According to r2SCAN+rVV10, a neutral Ba self-interstitial (Ba_i) in Ba2ScZrO6 [Fm-3m] (30-atom cell, from the pure elements) has an energy of formation of 2.07 eV.

According to HSE06, GeSc2Te4 [I-4m2] has a theoretical energy gap of 0.85 eV.